Relaxed structures from a DFT study of these cases:
- MoCl5 adsorbed on a full inhibitor layer of butanal (bound by butanal → C4H7O* + ½ H2; 6.1 per nm²) on bare Co(0001)
- the reaction MoCl5 → MoCl4* + Cl* at a full inhibitor layer of butanal (bound by butanal → C4H7O* + ½ H2; 6.1 per nm²) on bare Co(0001)
- the reaction [C4H7O]* + MoCl5 → Cl* + [C4H7O]MoCl4* at a full inhibitor layer of butanal (bound by butanal → C4H7O* + ½ H2; 6.1 per nm²) on bare Co(0001)
- MoCl5 adsorbed on a full inhibitor layer of butanal (bound by butanal → C4H7O* + ½ H2; 6.1 per nm²), less one molecule per cell, on bare Co(0001)
- the reaction [C4H7O]* + MoCl5 → Cl* + [C4H7O]MoCl4* at a full inhibitor layer of butanal (bound by butanal → C4H7O* + ½ H2; 6.1 per nm²), less one molecule per cell, on bare Co(0001)
- the reaction MoCl5 → MoCl5* (between the inhibitors) at a full inhibitor layer of butanal (bound by butanal → C4H7O* + ½ H2; 6.1 per nm²), less one molecule per cell, on bare Co(0001)
- the reaction MoCl5 → MoCl4* + Cl* at a full inhibitor layer of butanal (bound by butanal → C4H7O* + ½ H2; 6.1 per nm²), less one molecule per cell, on bare Co(0001)

They can include metastable forms and reference structures, such as a clean host or a free molecule. Learned potentials proposed many of the starting structures, and made any amorphous part.

A slab (C32Co112H56O8, net moment 199.3 μB), relaxed in r2SCAN+rVV10 with the first 56 atoms held:
208
Lattice="13.0347 0 0 -6.5174 11.2884 0 0 0 25" pbc="T T F"
Co 3.724 0.537 6
Co 10.242 0.537 6
Co -0.466 1.344 6
Co 6.052 1.344 6
Co 1.862 2.15 6
Co 8.38 2.15 6
Co 4.19 2.957 6
Co 10.707 2.957 6
Co 0 3.763 6
Co 6.517 3.763 6
Co 2.328 4.569 6
Co 8.845 4.569 6
Co -1.862 5.375 6
Co 4.655 5.375 6
Co 0.465 6.182 6
Co 6.983 6.182 6
Co -3.724 6.988 6
Co 2.793 6.988 6
Co -1.397 7.794 6
Co 5.121 7.794 6
Co 0.931 8.601 6
Co 7.448 8.601 6
Co -3.259 9.407 6
Co 3.259 9.407 6
Co -0.931 10.213 6
Co 5.586 10.213 6
Co -5.121 11.02 6
Co 1.397 11.02 6
Co 5.121 0.269 8.001
Co 11.638 0.269 8.001
Co 0.931 1.075 8.001
Co 7.448 1.075 8.001
Co 3.259 1.881 8.001
Co 9.776 1.881 8.001
Co -0.931 2.688 8.001
Co 5.586 2.688 8.001
Co 1.397 3.494 8.001
Co 7.914 3.494 8.001
Co 3.724 4.3 8.001
Co 10.242 4.3 8.001
Co -0.465 5.107 8.001
Co 6.052 5.107 8.001
Co 1.862 5.913 8.001
Co 8.38 5.913 8.001
Co -2.328 6.719 8.001
Co 4.19 6.719 8.001
Co 0 7.526 8.001
Co 6.517 7.526 8.001
Co -4.19 8.332 8.001
Co 2.328 8.332 8.001
Co -1.862 9.138 8.001
Co 4.655 9.138 8.001
Co 0.466 9.945 8.001
Co 6.983 9.945 8.001
Co -3.724 10.751 8.001
Co 2.793 10.751 8.001
Co 3.726 0.537 10.024
Co 6.074 1.349 10.002
Co 10.695 2.946 10.016
Co 0.026 3.791 10.05
Co 2.816 6.989 10.04
Co 3.24 9.411 10.036
Co -0.922 10.215 10.004
Co 5.607 10.219 10.034
Co 10.251 0.528 10.088
Co -0.442 1.367 10.084
Co 1.865 2.147 10.089
Co 8.384 2.156 10.072
Co 4.186 2.965 10.061
Co 6.522 3.783 10.069
Co 2.344 4.564 10.066
Co 8.833 4.588 10.052
Co -1.836 5.367 10.057
Co 4.664 5.365 10.094
Co 0.475 6.183 10.121
Co 6.966 6.18 10.098
Co -3.734 6.981 10.086
Co -1.373 7.783 10.057
Co 5.125 7.804 10.077
Co 0.928 8.582 10.061
Co 7.46 8.589 10.09
Co -3.262 9.393 10.055
Co -5.113 11.041 10.095
Co 1.413 11.014 10.056
Co 5.138 0.263 11.908
Co 5.594 2.654 11.929
Co 10.224 4.292 11.935
Co -1.819 9.159 11.928
Co 11.69 0.245 11.989
Co 7.436 1.041 11.998
Co 3.346 1.82 12.029
Co 9.784 1.868 12.048
Co -0.966 2.751 11.969
Co 7.943 3.469 11.992
Co 1.353 3.554 12.02
Co 1.98 5.951 12.014
Co -2.339 6.771 11.989
Co 2.34 8.336 11.969
Co 4.612 9.202 11.966
Co 0.449 9.934 11.952
Co 6.977 9.932 11.989
Co -3.688 10.718 12.02
Co 0.956 1.051 12.15
Co 3.697 4.234 12.116
Co -0.464 5.097 12.126
Co 8.372 5.942 12.107
Co 4.235 6.644 12.054
Co 6.493 7.465 12.058
Co -0.001 7.563 12.131
Co -4.145 8.354 12.133
Co 2.775 10.742 12.082
Co 6.11 5.016 12.167
O 2.011 2.237 13.562
C 2.853 3.27 13.554
O -2.518 5.304 13.586
C -3.436 6.261 13.614
C 1.227 6.712 13.591
C -4.311 10.08 13.642
C 8.231 0.863 13.652
C -1.009 2.049 13.679
O -0.003 6.254 13.721
C 4.87 8.639 13.691
O 9.501 0.652 13.796
O -0.44 0.895 13.794
O 5.215 7.397 13.763
O -5.264 9.193 13.752
C 6.922 4.622 13.866
O 7.828 3.753 13.993
H 2.324 8.226 14.619
H -0.237 10.475 14.587
H 3.288 0.26 14.737
H 10.481 3.043 14.728
H 6.583 1.632 14.761
C 7.434 0.968 14.924
C -1.538 2.69 14.934
H 3.772 4.626 14.928
C -3.464 6.986 14.941
C 1.833 7.273 14.857
H -2.68 7.756 14.881
H 5.495 10.247 14.882
C -3.735 10.599 14.939
C 3.205 3.695 14.955
C 4.813 9.395 14.987
H -0.96 3.616 15.065
H 5.438 5.638 15.057
H 2.653 6.601 15.149
H 8.627 7.524 15.056
H 3.823 9.866 15.053
C 6.437 5.226 15.172
H -2.946 9.893 15.238
H 7.075 6.105 15.332
H 3.874 2.922 15.362
H 1.275 4.536 15.387
C 0.414 10.884 15.372
H 1.263 10.2 15.457
H 0.926 0.071 15.676
H 8.079 1.408 15.696
H 0.03 8.097 15.678
C 1.971 3.828 15.849
H 1.453 2.865 15.88
H 10.972 0.915 16.013
H -2.198 5.63 16.018
C 0.846 7.446 16.008
H 6.141 8.16 16.132
C -4.766 10.748 16.052
C 11.53 1.838 16.194
H 5.827 3.462 16.248
H 9.13 5.296 16.207
C -3.172 6.106 16.154
H 0.382 6.481 16.232
C 5.14 8.59 16.238
H 4.457 7.739 16.321
H -5.187 9.766 16.286
H -0.476 1.54 16.418
H 7.521 3.845 16.421
C 6.526 4.295 16.376
H 5.341 0.383 16.607
C -0.341 10.972 16.69
H -0.748 10.001 16.982
H 2.775 1.07 17.079
H 1.949 8.989 17.072
H 9.902 2.877 17.181
H 2.861 5.238 17.232
C 2.346 0.089 17.302
C 2.339 4.278 17.253
C 1.506 8.008 17.259
C 10.938 2.587 17.38
C -3.184 6.927 17.436
H -2.408 7.698 17.409
H 5.77 10.281 17.44
H 6.825 0.033 17.497
C 5.066 9.448 17.493
H -1.538 3.505 17.585
H 5.233 5.505 17.634
H -4.144 7.435 17.574
H 2.306 7.355 17.615
H 4.068 9.874 17.622
H 3.004 3.557 17.737
C 6.221 5.039 17.668
H -3.374 10.756 17.72
H 6.952 5.834 17.838
H 1.454 4.394 17.882
H 1.589 0.227 18.077
H 0.786 8.121 18.072
H 10.949 1.978 18.286
H -3.006 6.304 18.315
H 5.298 8.866 18.388
H 6.246 4.371 18.532

A slab (C32Cl5Co112H56MoO8, net moment 194.6 μB), relaxed in r2SCAN+rVV10 with the first 56 atoms held:
214
Lattice="13.0347 0 0 -6.5174 11.2884 0 0 0 27.5" pbc="T T F"
Co 3.724 0.537 6
Co 10.242 0.537 6
Co -0.466 1.344 6
Co 6.052 1.344 6
Co 1.862 2.15 6
Co 8.38 2.15 6
Co 4.19 2.957 6
Co 10.707 2.957 6
Co 0 3.763 6
Co 6.517 3.763 6
Co 2.328 4.569 6
Co 8.845 4.569 6
Co -1.862 5.375 6
Co 4.655 5.375 6
Co 0.465 6.182 6
Co 6.983 6.182 6
Co -3.724 6.988 6
Co 2.793 6.988 6
Co -1.397 7.794 6
Co 5.121 7.794 6
Co 0.931 8.601 6
Co 7.448 8.601 6
Co -3.259 9.407 6
Co 3.259 9.407 6
Co -0.931 10.213 6
Co 5.586 10.213 6
Co -5.121 11.02 6
Co 1.397 11.02 6
Co 5.121 0.269 8.001
Co 11.638 0.269 8.001
Co 0.931 1.075 8.001
Co 7.448 1.075 8.001
Co 3.259 1.881 8.001
Co 9.776 1.881 8.001
Co -0.931 2.688 8.001
Co 5.586 2.688 8.001
Co 1.397 3.494 8.001
Co 7.914 3.494 8.001
Co 3.724 4.3 8.001
Co 10.242 4.3 8.001
Co -0.465 5.107 8.001
Co 6.052 5.107 8.001
Co 1.862 5.913 8.001
Co 8.38 5.913 8.001
Co -2.328 6.719 8.001
Co 4.19 6.719 8.001
Co 0 7.526 8.001
Co 6.517 7.526 8.001
Co -4.19 8.332 8.001
Co 2.328 8.332 8.001
Co -1.862 9.138 8.001
Co 4.655 9.138 8.001
Co 0.466 9.945 8.001
Co 6.983 9.945 8.001
Co -3.724 10.751 8.001
Co 2.793 10.751 8.001
Co 10.247 0.525 10.029
Co 6.056 1.352 10.025
Co 0.019 3.751 10.037
Co -1.863 5.386 10.042
Co 4.647 5.367 10.035
Co 6.981 6.197 10
Co -3.719 6.993 10.036
Co 2.802 6.973 10.03
Co -3.225 9.415 10.039
Co 3.281 9.406 10.046
Co 3.737 0.541 10.07
Co -0.462 1.343 10.067
Co 1.879 2.151 10.054
Co 8.387 2.184 10.051
Co 4.206 2.981 10.084
Co 10.738 2.977 10.057
Co 6.542 3.781 10.098
Co 2.36 4.573 10.117
Co 8.842 4.58 10.098
Co 0.481 6.164 10.052
Co -1.379 7.79 10.075
Co 5.127 7.799 10.087
Co 0.934 8.611 10.065
Co 7.442 8.621 10.078
Co -0.91 10.218 10.099
Co 5.599 10.212 10.055
Co -5.118 11.002 10.067
Co 1.402 11.006 10.063
Co 9.809 1.878 11.899
Co -0.497 5.039 11.947
Co 2.36 8.341 11.922
Co -4.179 8.371 11.923
Co 11.648 0.222 11.991
Co 5.171 0.284 12.024
Co 0.948 1.051 11.969
Co 7.49 1.077 11.952
Co 3.318 1.872 12.01
Co 5.632 2.64 12.022
Co 1.378 3.493 11.966
Co 10.267 4.283 12.031
Co 6.034 5.167 11.981
Co 8.373 5.961 11.994
Co -2.371 6.73 11.992
Co 4.177 6.675 11.978
Co 0.07 7.517 11.998
Co 6.554 7.497 11.998
Co -1.869 9.179 12.048
Co -3.706 10.736 11.996
Co 2.809 10.822 12.038
Co -0.929 2.626 12.084
Co 1.83 5.947 12.068
Co 4.61 9.148 12.087
Co 0.485 9.919 12.118
Co 6.95 9.893 12.117
Co 7.947 3.445 12.18
Co 3.714 4.256 12.212
C 8.262 0.288 13.558
C 9.135 5.458 13.646
O 6.538 3.307 13.741
C 6.201 4.55 13.707
Cl 2.323 0.757 13.755
C 11.944 1.875 13.829
O 9.203 4.16 13.753
C 0.906 5.931 13.763
C 4.006 8.433 13.752
O 11.688 0.65 13.942
O 1.702 3.463 13.915
C 2.933 3.689 13.911
O -0.152 5.264 13.86
O 4.138 7.185 13.88
Cl -1.246 7.794 13.873
O 6.951 7.903 13.934
C 6.919 9.159 13.899
O 1.056 10.475 13.938
H 9.487 1.853 14.318
Mo -0.952 10.167 14.473
C 8.648 1.24 14.661
H 7.809 1.941 14.744
H -3.477 7.257 14.734
H 6.626 6.233 14.878
C 9.303 6.219 14.931
H 2.549 9.386 14.909
H 4.083 10.169 14.947
H -0.32 3.495 14.972
C 6.128 5.274 15.007
H 2.555 6.209 15.033
C 1.492 6.448 15.044
H 1.449 7.543 14.997
C 3.624 9.182 14.989
C -0.995 2.657 15.11
H 5.096 5.599 15.137
H 11.043 3.105 15.227
H 4.598 3.251 15.156
C 6.908 9.873 15.225
H -5.46 10.729 15.155
C 3.585 3.615 15.272
H 5.92 10.328 15.32
Cl 5.518 1.017 15.356
H 8.302 6.271 15.365
H -1.821 5.42 15.504
Cl -2.988 9.777 15.521
H 3.661 4.65 15.624
H 2.774 1.769 16.028
C -2.8 5.582 15.956
H 9.931 0.286 16.091
C 8.917 0.675 16.053
H 7.697 4.253 16.059
H 0.378 1.415 16.198
C 6.65 4.518 16.22
H 9.848 4.593 16.217
H 0.617 4.863 16.173
H 4.873 7.91 16.176
H 1.728 11.127 16.243
C -0.626 1.825 16.337
C 2.838 2.814 16.336
H 6.129 3.566 16.332
C 0.783 5.934 16.291
H -0.2 6.4 16.345
C 3.914 8.417 16.277
H 8.139 8.445 16.274
H 11.738 0.968 16.415
H 1.818 3.188 16.416
H 3.182 7.622 16.381
C 7.254 9.049 16.466
Cl 0.069 9.286 16.474
H 6.455 8.349 16.699
H 9.309 2.624 16.936
H -2.26 7.419 16.987
C 8.733 1.719 17.143
H 7.683 2.002 17.232
C -2.678 6.435 17.211
H 7.065 6.274 17.432
C 6.499 5.342 17.491
C 3.881 9.272 17.533
H 4.566 10.12 17.464
H -4.687 10.621 17.486
H 4.522 2.421 17.646
C -0.684 2.631 17.628
H 0.03 3.456 17.628
H 2.544 5.797 17.565
C 1.526 6.196 17.592
C 3.535 2.886 17.688
H 5.451 5.607 17.664
H -3.653 6.587 17.681
H 2.879 9.665 17.714
C -5.531 9.952 17.669
H -1.677 3.058 17.785
H 1.582 7.263 17.813
H -2.028 5.953 17.946
H 6.631 10.567 17.898
H 3.659 3.917 18.028
H 9.062 1.331 18.11
H 2.955 2.355 18.445
H 6.852 4.79 18.364
H 1.009 5.714 18.425
H 4.174 8.682 18.404
H -0.454 1.998 18.488
H -5.299 9.36 18.557

A slab (C32Co112H56O8, net moment 198.8 μB), relaxed in r2SCAN+rVV10 with the first 56 atoms held:
208
Lattice="13.0347 0 0 -6.5174 11.2884 0 0 0 25" pbc="T T F"
Co 3.724 0.537 6
Co 10.242 0.537 6
Co -0.466 1.344 6
Co 6.052 1.344 6
Co 1.862 2.15 6
Co 8.38 2.15 6
Co 4.19 2.957 6
Co 10.707 2.957 6
Co 0 3.763 6
Co 6.517 3.763 6
Co 2.328 4.569 6
Co 8.845 4.569 6
Co -1.862 5.375 6
Co 4.655 5.375 6
Co 0.465 6.182 6
Co 6.983 6.182 6
Co -3.724 6.988 6
Co 2.793 6.988 6
Co -1.397 7.794 6
Co 5.121 7.794 6
Co 0.931 8.601 6
Co 7.448 8.601 6
Co -3.259 9.407 6
Co 3.259 9.407 6
Co -0.931 10.213 6
Co 5.586 10.213 6
Co -5.121 11.02 6
Co 1.397 11.02 6
Co 5.121 0.269 8.001
Co 11.638 0.269 8.001
Co 0.931 1.075 8.001
Co 7.448 1.075 8.001
Co 3.259 1.881 8.001
Co 9.776 1.881 8.001
Co -0.931 2.688 8.001
Co 5.586 2.688 8.001
Co 1.397 3.494 8.001
Co 7.914 3.494 8.001
Co 3.724 4.3 8.001
Co 10.242 4.3 8.001
Co -0.465 5.107 8.001
Co 6.052 5.107 8.001
Co 1.862 5.913 8.001
Co 8.38 5.913 8.001
Co -2.328 6.719 8.001
Co 4.19 6.719 8.001
Co 0 7.526 8.001
Co 6.517 7.526 8.001
Co -4.19 8.332 8.001
Co 2.328 8.332 8.001
Co -1.862 9.138 8.001
Co 4.655 9.138 8.001
Co 0.466 9.945 8.001
Co 6.983 9.945 8.001
Co -3.724 10.751 8.001
Co 2.793 10.751 8.001
Co -0.456 1.344 10.044
Co 6.062 1.353 10.032
Co 8.406 2.158 10.012
Co -0.001 3.765 10.034
Co 2.348 4.565 10.033
Co 0.455 6.174 10.05
Co 6.982 6.178 10.012
Co -3.722 6.984 10.042
Co 2.802 7.011 10.047
Co 5.125 7.781 10.027
Co -3.252 9.404 10.02
Co -0.906 10.215 10.029
Co 10.242 0.533 10.104
Co 3.738 0.567 10.074
Co 1.876 2.157 10.107
Co 4.196 2.957 10.082
Co 10.712 2.966 10.077
Co 6.539 3.776 10.075
Co 8.853 4.58 10.107
Co -1.86 5.37 10.085
Co 4.673 5.38 10.088
Co -1.395 7.778 10.072
Co 0.935 8.593 10.05
Co 7.451 8.594 10.073
Co 3.245 9.419 10.088
Co 5.604 10.221 10.059
Co -5.123 11.024 10.064
Co 1.424 11.024 10.092
Co 1.837 5.915 11.91
Co -1.842 9.15 11.933
Co 4.681 9.107 11.908
Co -3.669 10.746 11.908
Co 5.165 0.238 11.963
Co 0.937 1.037 12.042
Co 7.455 1.131 11.962
Co 9.779 1.849 12.025
Co -0.919 2.674 11.953
Co 5.643 2.662 11.999
Co 1.346 3.552 12.016
Co 3.683 4.317 12.009
Co 8.312 5.981 12.013
Co 4.195 6.701 11.998
Co -0.009 7.508 12.047
Co 6.501 7.494 12.014
Co -4.128 8.349 11.992
Co 0.476 9.899 12.027
Co 11.698 0.24 12.052
Co 7.944 3.443 12.053
Co 10.219 4.248 12.07
Co -0.471 5.091 12.053
Co 6.04 5.065 12.106
Co -2.36 6.745 12.061
Co 2.317 8.263 12.073
Co 7.017 9.952 12.071
Co 3.268 1.826 12.155
Co 2.813 10.637 12.196
C 7.156 0.315 13.6
O 4.423 3.139 13.608
C 5.247 4.173 13.604
C -1.011 7.074 13.592
C 6.8 8.54 13.579
O -5.011 9.029 13.644
C 10.378 1.143 13.665
C 1.663 2.873 13.695
C 8.702 5.37 13.703
O -1.373 5.812 13.73
O 1.881 1.6 13.803
O 8.954 4.101 13.755
C 2.8 7.765 13.841
O 1.359 10.531 13.754
O 4.063 11.149 13.757
O 3.619 6.804 13.925
H 5.631 1.416 14.62
H -0.513 8.802 14.715
H 5.068 9.11 14.688
H 1.995 4.696 14.767
C -1.174 7.94 14.821
H -2.191 8.363 14.801
C 6.557 0.89 14.859
H 11.104 2.72 14.891
C 6.035 8.629 14.877
C 10.402 1.884 14.976
C 1.775 3.647 14.985
C 5.463 4.768 14.973
H 6.362 5.383 14.965
C 8.757 6.089 15.029
H -3.459 6.809 14.969
H 7.273 1.678 15.143
H 9.43 2.377 15.073
H 4.628 5.473 15.079
H 7.861 6.71 15.114
H 5.784 7.604 15.18
C 2.415 8.357 15.18
H 1.339 8.522 15.199
H 2.842 9.368 15.205
H -0.295 4.104 15.355
H 2.617 3.219 15.54
H 6.96 10.393 15.679
C 0.51 3.546 15.843
H -0.991 10.547 15.776
H 0.198 2.498 15.896
H 4.669 3.062 16.008
C 6.777 9.36 15.992
C -0.156 11.209 16.018
H 11.698 0.609 16.13
C -0.939 7.208 16.139
H 7.767 8.913 16.125
H 0.732 10.579 16.114
H 10.009 0.164 16.196
C 10.688 1.023 16.197
H 6.39 3.265 16.214
C 5.447 3.812 16.161
H 8.155 4.397 16.21
H 9.877 4.665 16.185
C 8.915 5.182 16.244
H -1.568 6.316 16.173
H 0.093 6.843 16.167
H 2.499 6.522 16.302
H 3.975 7.443 16.339
C 2.889 7.542 16.378
C 0.756 4.083 17.248
H 1.135 5.107 17.22
H 5.014 9.755 17.194
C 6.082 0.62 17.342
H 5.164 1.209 17.299
C -1.218 8.097 17.343
H -2.232 8.506 17.301
C 6.009 9.321 17.305
H -0.533 8.944 17.378
C 10.519 1.813 17.487
H 11.182 2.68 17.508
C 5.203 4.551 17.469
H 4.214 5.018 17.471
C 8.805 5.956 17.549
H 6.899 1.296 17.611
H 9.494 2.184 17.585
H 5.942 5.341 17.622
H 7.866 6.515 17.597
H -3.42 6.678 17.654
C 2.479 8.163 17.705
H 5.879 8.293 17.657
H 1.495 3.473 17.774
H -0.159 4.09 17.844
H 1.396 8.159 17.831
H 2.814 9.201 17.775
H 6.531 9.877 18.087
H -0.544 11.184 18.152
H 5.259 3.874 18.324
H -1.116 7.544 18.28
H 10.74 1.201 18.364
H 8.839 5.288 18.413
H 2.914 7.618 18.546

A slab (C32Cl5Co112H56MoO8, net moment 199.6 μB), relaxed in r2SCAN+rVV10 with the first 56 atoms held:
214
Lattice="13.0347 0 0 -6.5174 11.2884 0 0 0 27.5" pbc="T T F"
Co 3.724 0.537 6
Co 10.242 0.537 6
Co -0.466 1.344 6
Co 6.052 1.344 6
Co 1.862 2.15 6
Co 8.38 2.15 6
Co 4.19 2.957 6
Co 10.707 2.957 6
Co 0 3.763 6
Co 6.517 3.763 6
Co 2.328 4.569 6
Co 8.845 4.569 6
Co -1.862 5.375 6
Co 4.655 5.375 6
Co 0.465 6.182 6
Co 6.983 6.182 6
Co -3.724 6.988 6
Co 2.793 6.988 6
Co -1.397 7.794 6
Co 5.121 7.794 6
Co 0.931 8.601 6
Co 7.448 8.601 6
Co -3.259 9.407 6
Co 3.259 9.407 6
Co -0.931 10.213 6
Co 5.586 10.213 6
Co -5.121 11.02 6
Co 1.397 11.02 6
Co 5.121 0.269 8.001
Co 11.638 0.269 8.001
Co 0.931 1.075 8.001
Co 7.448 1.075 8.001
Co 3.259 1.881 8.001
Co 9.776 1.881 8.001
Co -0.931 2.688 8.001
Co 5.586 2.688 8.001
Co 1.397 3.494 8.001
Co 7.914 3.494 8.001
Co 3.724 4.3 8.001
Co 10.242 4.3 8.001
Co -0.465 5.107 8.001
Co 6.052 5.107 8.001
Co 1.862 5.913 8.001
Co 8.38 5.913 8.001
Co -2.328 6.719 8.001
Co 4.19 6.719 8.001
Co 0 7.526 8.001
Co 6.517 7.526 8.001
Co -4.19 8.332 8.001
Co 2.328 8.332 8.001
Co -1.862 9.138 8.001
Co 4.655 9.138 8.001
Co 0.466 9.945 8.001
Co 6.983 9.945 8.001
Co -3.724 10.751 8.001
Co 2.793 10.751 8.001
Co 6.06 1.36 10.042
Co 8.385 2.15 10.037
Co 0.015 3.771 10.048
Co 6.993 6.176 10.046
Co 5.141 7.769 10.039
Co 0.948 8.595 10.019
Co -3.252 9.412 10.035
Co -0.905 10.207 10.046
Co 5.585 10.214 10.048
Co -5.12 11.026 10.044
Co 10.245 0.546 10.078
Co 3.73 0.566 10.065
Co -0.454 1.331 10.054
Co 1.852 2.142 10.096
Co 4.189 2.958 10.098
Co 10.711 2.962 10.056
Co 6.522 3.774 10.066
Co 2.347 4.557 10.064
Co 8.857 4.585 10.083
Co -1.852 5.369 10.094
Co 4.653 5.372 10.061
Co 0.463 6.172 10.054
Co -3.696 6.985 10.069
Co 2.814 6.996 10.065
Co -1.39 7.792 10.079
Co 7.458 8.61 10.068
Co 3.246 9.406 10.071
Co 1.406 11.044 10.072
Co -0.889 2.699 11.935
Co 1.843 5.939 11.93
Co 4.681 9.095 11.91
Co -3.749 10.748 11.936
Co 11.668 0.248 12.034
Co 5.145 0.287 11.961
Co 7.453 1.083 12.034
Co 3.228 1.906 12.035
Co 9.792 1.856 12.021
Co 5.601 2.699 12.008
Co 7.931 3.427 11.996
Co 10.235 4.235 12.036
Co 6.042 5.108 12.042
Co 8.381 5.907 12.033
Co 4.228 6.701 12.014
Co 6.565 7.496 12.029
Co 0.027 7.56 12.015
Co -4.15 8.286 11.985
Co -1.88 9.166 11.996
Co 0.524 9.913 11.976
Co 6.97 9.934 12.016
Co 0.911 1.044 12.065
Co 1.416 3.521 12.057
Co 3.684 4.301 12.112
Co -0.466 5.098 12.054
Co -2.289 6.721 12.085
Co 2.341 8.274 12.088
Co 2.81 10.664 12.05
C 10.458 1.102 13.622
C -0.868 7.214 13.635
C 6.928 8.934 13.637
C 2.486 3.734 13.703
O 8.933 3.888 13.702
C 8.92 5.185 13.682
O 7.85 8.015 13.67
Cl -2.417 10.615 13.746
O 3.931 11.088 13.679
C 7.239 0.439 13.793
C 5.746 4.493 13.794
O -1.191 5.948 13.75
C 2.974 7.967 13.85
O 5.606 3.254 13.926
O 3.894 7.11 13.932
O 0.796 10.47 13.878
O 2.969 2.589 14.208
Cl 0.895 0.681 14.379
H 1.712 5.64 14.382
H -0.556 9.014 14.733
H 11.425 2.601 14.774
C 2.004 4.669 14.799
C 10.673 1.817 14.921
H 6.257 6.269 14.858
H -3.31 6.764 14.874
C -1.054 8.056 14.871
C 6.21 9.108 14.945
H 5.607 10.013 14.93
H 7.58 2.143 15.024
H -0.088 4.316 15.042
C 9.173 5.838 15.019
H -2.123 8.293 14.953
H 5.51 8.264 15.002
C 7.055 1.187 15.08
H 5.993 1.462 15.105
H 9.744 2.371 15.081
C 5.777 5.309 15.054
H 3.03 9.61 15.119
C 2.584 8.607 15.155
H 1.513 8.796 15.167
H 4.73 5.555 15.261
H 8.192 6.17 15.371
H 2.853 4.842 15.471
H 0.811 2.999 15.603
C 0.824 4.11 15.612
H -2.174 4.745 15.768
Mo 2.491 1.712 16.006
H 10.368 0.052 16.111
H 12.018 0.62 16.09
C 10.984 0.953 16.136
H 9.333 3.972 16.082
H 7.413 4.362 16.097
C 9.828 4.942 16.068
H 0.476 7.229 16.108
H -5.144 9.863 16.066
H -1.056 6.412 16.243
C -0.6 7.395 16.16
H 7.702 8.128 16.157
C 7.146 9.07 16.16
H 8.447 0.109 16.324
C 7.396 0.403 16.34
C 6.358 4.582 16.259
H 4.129 7.674 16.332
H 0.301 10.765 16.337
H 5.858 3.624 16.362
C 3.057 7.867 16.403
H 2.587 6.881 16.451
Cl -2.697 11.25 16.669
C 0.698 4.599 17.052
H 0.944 5.653 17.14
C 10.745 1.707 17.434
Cl 3.701 3.132 17.409
H -0.325 4.467 17.411
C -0.94 8.236 17.382
H -2.01 8.446 17.434
H -0.437 9.204 17.358
H 9.702 2.011 17.532
H 11.367 2.603 17.486
C 6.163 5.4 17.526
C 9.764 5.539 17.466
H 6.683 6.36 17.472
H -2.895 6.56 17.494
C 6.394 9.223 17.474
H 5.82 10.15 17.494
C 7.083 1.2 17.598
H 7.592 2.167 17.595
H 5.705 8.394 17.645
Cl 0.965 1.26 17.687
H 6.013 1.395 17.681
H 1.357 4.055 17.721
H 5.102 5.603 17.689
C 2.762 8.651 17.673
H 3.277 9.614 17.668
H 8.738 5.559 17.832
H 1.694 8.847 17.784
H -2.682 4.947 18.17
H 11.001 1.09 18.298
H -0.648 7.726 18.302
H 7.093 9.26 18.311
H 6.531 4.864 18.403
H 7.401 0.66 18.492
H 3.095 8.103 18.557
